Computed values

compound	symmetry	case	theory	remark	result
amorphous 3:2:1 indium-gallium-zinc oxide	-	O atom (bonded to 4 In; 2.77 Å from the defect) at an O vacancy holding one H (charge +1; as H on metal; the missing O was bonded to 3 In; nearest metals In at 2.0 Å, In at 2.5 Å, In at 3.2 Å, In at 3.3 Å and Ga at 3.5 Å)	LAK on r2SCAN geometries	such values missed their lab check; a learned potential made the glass	¹⁷O quadrupole coupling constant (C_Q) -2.45 MHz
ruthenium substituted for nickel at the (011) twin boundary in MnP-structured NiSi	-	solute concentration at the boundary of 1 atom/0.66 nm²	RPBE	not checked against measurements	segregation energy at the most stable site, relative to a substitutional site in bulk NiSi (negative = favorable segregation) -0.06 eV
amorphous In-Ga-Zn oxide (In:Ga:Zn = 2:1:3)	-	O atom (neighbours Zn at 1.90 Å (which has 4 O), Ga at 1.92 Å (4 O), Zn at 1.96 Å (4 O), In at 2.27 Å (6 O); 2.8 Å from the defect) at an O vacancy (charge +2; the missing O was bonded to 2 In and 1 Zn; nearest metals Zn at 2.4 Å, Zn at 2.6 Å, In at 2.7 Å, In at 3.0 Å and In at 3.1 Å)	r2SCAN with half a core hole	such values missed their lab check; a learned potential made the glass	O K-edge NEXAFS onset shift referenced to the same atom without the defect -0.62 eV; defect-induced shift of the same atom's O K-edge absorption centroid -0.27 eV
a single Rh adatom on monolayer WS2	-	-	transition-state theory on rev-vdW-DF2 with r2SCAN+rVV10's prefactor	the same calculation in r2SCAN+rVV10 missed its lab check on barriers	rate constant k_hop(25 °C) per path, easiest direction 0.13 s⁻¹; rate constant k_hop(100 °C) per path, easiest direction 72 s⁻¹; rate constant k_hop(250 °C) per path, easiest direction 98000 s⁻¹; rate constant k_hop(400 °C) per path, easiest direction 5.4e+06 s⁻¹
amorphous indium gallium oxide with an atomic In:Ga ratio of 2:1	-	O atom (bonded to 4 In at 2.16 to 2.30 Å), sample 6, generated by quenching, no defect introduced	LAK on r2SCAN geometries	such values missed their lab check; a learned potential made the glass	¹⁷O quadrupole coupling constant (C_Q) 4.00 MHz
F-terminated Si0.5Ge0.5(100)-(2×1) with one F per dimer atom	-	etch step (*Si)2SiF2 + F2(g) → (*Si)SiF3 + *SiF (F2 breaking the Si-Si back bond; once the site has reacted with 1 F2), reacting Si initially bonded to two F (1.59, 1.59 Å) and two Si (2.33, 2.34 Å), breaking the 2.34 Å bond, cell area 1.22 nm²	r2SCAN+rVV10	one random arrangement of the alloy	ZPE correction to the reactant adsorption energy 0.03 eV; zero-point vibrational energy (ZPVE) contribution to the reaction energy from isolated reactants to product 0.09 eV
amorphous In-Ga oxide (In:Ga = 1:5)	-	O atom (bonded to 3 Ga; 2.81 Å from the defect) at an O vacancy with one H 2.8 Å away (charge -1; as H on metal; the missing O was bonded to 3 Ga; the metals nearest to the vacant site are Ga at 1.5 Å, Ga at 1.7 Å, Ga at 2.2 Å, Ga at 3.2 Å and Ga at 3.3 Å)	LAK on r2SCAN geometries	such values missed their lab check; a learned potential made the glass; metals trap two of the electrons, and in HSE06 such forms are almost never as stable as charge +1	¹⁷O quadrupole coupling constant (C_Q) -3.07 MHz
gas-phase dissociation FeCpMe(CO)2⁺ → FeCp(CO)2 + CH3⁺	-	-	ωB97M-V//ωB97X-D3(BJ)	not checked against measurements	energy change on dissociation at 0 K 4.32 eV
V_PH complex close to the Al2O3/InP(001) (In-terminated) interface	-	2.0 Å into InP from interface 1 (cation-terminated top (001) face of InP, in contact with Al2O3)	r2SCAN meta-GGA	one site in one model; includes a wider rearrangement of the stack; the passivant doesn't stay bonded at the defect; its depth differs with its charge; not checked against measurements	H dissociation energy to an interstitial site 9.1 Å into InP, E_F at E_V of InP (positive if bound) 0.59 eV
H interstitial in amorphous In-Si-Zn-O (In:Si:Zn = 3:1:2)	-	-1 charge state, H coordinated to one Zn (1.62 Å) and two In (1.98, 2.37 Å), nearest O 2.50 Å from H	r2SCAN meta-GGA	a learned potential made the glass; this method's wavenumbers just missed their lab check	highest harmonic vibrational frequency of H 1529 cm-1; net Bader charge of H -0.47 e
thermal AB-cycle ALD of CoSi2 (A = Co(CH2CHCH2)(CO)3, B = SiH2I2) on Si-terminated CoSi2(111)	-	doses: 10 Pa for 2 s then 100 Pa for 10 s, with 5 s purges	a mean-field microkinetic model on r2SCAN+rVV10//rev-vdW-DF2 (worse than guessing on published processes)	this model missed its lab check; growth from the precursor alone may be false; the model has no sink for the precursor's carbon, so any that stays limits growth; no growth of CoSi2, with solid C favoured; that may be false, as this functional puts deposition too far uphill; not yet steady	net areal density of Co atoms added per cycle at 200 °C 0.098 atoms/nm²
0.25 ML O(fcc)/Ir(111)-(2×2)	-	N atom (in C3CoNO4; bonded to O and Co, and to Ir of the surface) of reacted Co(CO)3(NO) (split into C2CoNO3 (on Ir) and CO (on Ir and O)), at a coverage of 0.98/nm²	RPBE ΔSCF on r2SCAN+rVV10 geometries	not checked against measurements; other products may be lower	N 1s BE shift (adsorbate-free surface WF added, ref. N bound to O and Co in Co(CO)3(NO) gas) -2.76 eV
unpassivated (10-10) face of wurtzite ZnO	-	ordered monolayer of the phosphonic acid C10H6F17O3P (R-PO(OH)2 → RPO3H* + H*, R = 1H,1H,2H,2H-perfluorodecyl, H* on a surface anion), 1.99 × 10¹⁴ molecules/cm², 1 per cell	BEEF-vdW on rev-vdW-DF2 geometries	not checked against measurements	per-molecule reaction energy ΔE_r (from the uncoated surface and gaseous reactant, ΔE_r < 0 favorable) -3.64 eV
cyclo-C(CH2CH3)CH(O)CHCHCH adsorbed on Rh(100)	-	-	optB88-vdW//rev-vdW-DF2	the same calculation in rev-vdW-DF2 missed its lab check	reaction energy to form it from the gases CH4, H2O and H2 5.16 eV
breaking of the Si-O bond of Si(OH)2-O in ring Si(OH)2O(SiH2O) (strained SiO2 cluster) by water, with NH3 assisting, in aqueous solution	-	associative attack at 1 molar etchant, with 3 more water molecules included explicitly	ωB97M-V/SMD//B3LYP-D4	this method missed its lab check	ΔE_el(separated reactants → reactant complex) -67.6 kJ/mol; E_elec rel. to isolated reactants (TS1, Si-O formation/H transfer) -40.3 kJ/mol; ΔE_elec of the intermediate (adduct) vs. separated reactants -100.0 kJ/mol; electronic energy of TS2 (Si-O bond cleavage) relative to the separated reactants -92.6 kJ/mol; electronic energy ΔE of the product complex referenced to the free reactants -155.0 kJ/mol
initially bare InP(110), after adsorbing 2.7 Br per nm²	-	reaction Br(g) → Br(surface), 1.47 nm² cell	RPBE//r2SCAN+rVV10	r2SCAN+rVV10 missed its lab check on metals; a rebuilt layer, which a real surface needn't reach	mean reaction energy between zero coverage and this coverage -2.45 eV
elemental silicon	Fd-3m	brittle cleavage on a (111) plane containing an interstitial nickel layer, 1.95 Ni atoms/nm² (1 per 4 primitive surface cells), charge-neutral supercell, cleaved between atomic layers 2.36 Å apart	r2SCAN meta-GGA	-	largest local moment μ_max for a cleavage gap opened by 2.2 Å without relaxation 0.79 Bohr magnetons; largest site magnetic moment with the two halves moved rigidly far apart 0.90 Bohr magnetons
TaCl5 adsorbed on bare hexagonal La2O3(0001)	-	coverage 0.83 per nm², intact	rev-vdW-DF2//r2SCAN+rVV10	not checked against measurements	adsorption energy (negative if bound) -2.89 eV
Nb solute at the Cu(111)∥bcc-Ta(110) CSL interface	-	one solute per 0.78 nm² of interface, lattice-matched at 14:10 surface cells with a 10.2° twist, mismatch strain of 3.1% and -2.7% taken up by Ta	GGA-PBEsol	the same calculation in r2SCAN missed its lab check; an idealized interface, with no sites tried inside the Ta; the conductor would break within itself first	Δ(2γ_int) per solute atom in the Rice-Wang model, solute on the Cu fracture surface (negative = embrittling) 0.58 eV
wurtzite Al0.67Sc0.33N(0001) film sandwiched between Ti-terminated TiN(111) electrodes under short-circuit conditions	-	8 cation planes thick, ordered alloy with zigzag chains of the rarer cation, rock-salt TiN strained to fit the film, single domain, with 1/3 F added for each outermost cation at its top interface	r2SCAN+rVV10	not checked against measurements; the electrode is strained by up to 5.6%; an interface reacted; a band edge is near the Fermi level in r2SCAN+rVV10, so carriers may spill into the film	difference in average electron barrier height of the two interfaces (polarization up minus down) -0.11 eV
α-cristobalite SiO2(101) slab bearing 4.9 single silanols (≡Si-OH) per square nanometer of surface	-	band of the Hf-O stretch of O bonded to Hf and Mg (one mode per cell) at the reacting site after the step Mg-O-H* + Hf(NMe2)4 → Mg-O-Hf(NMe2)3* + HNMe2 (earlier: MgCp2 binds at O-H and loses Cp as CpH, then H2O replaces the grafted group's Cp with OH, releasing CpH), A_cell = 1.6 nm²	GGA-PBEsol	not checked against measurements; the product may have lower forms	integrated IR absorption intensity per cell, polarised along the surface normal 290 km/mol
Al2SiO5 in the amorphous state	-	reaction Al-O + HBr → Al-Br + H-O of one molecule with one Al-O bond, lowest obtained in a survey of bonds of the same type	rev-vdW-DF2 on r2SCAN+rVV10 geometries	barely checked against measurements; a learned potential made the glass; probably about 0.2 eV too low, to judge by coupled cluster on molecules; the search is unsure in glasses with a metal; the molecule may have easier ways to react	energy of the transition state with respect to the separated reactants (free molecule and glass) -0.11 eV
polar Pca2₁ HfO2 with cation-site fractions of 6.25% Y and 6.25% V	-	zero external stress, one Hf28Y2V2O64 SQS supercell, one domain, index 1 for the long axis and 3 for the polar axis, pointing along P relative to fluorite	HSE06 hybrid DFT	not checked against measurements	piezoelectric stress coefficient e31 -3.21 C/m2; piezoelectric stress coefficient e32 -2.23 C/m2; piezoelectric stress coefficient e15 -0.59 C/m2; piezoelectric stress coefficient e24 0.70 C/m2
polar Pca2₁ ZrO2 with cation-site fractions of 6.25% Sr and 6.25% W	-	zero stress, one Zr28Sr2W2O64 SQS supercell, coherent switching, oxygen moving across the cation planes, Pbcm pathway	r2SCAN meta-GGA	not checked against measurements	ferroelectric switching energy barrier 123.7 meV per formula unit; energy of the switched state relative to the initial state, with the dopant sites unchanged 0.9 meV per formula unit; P_s = ΔP/2 along the c axis 70.6 μC/cm²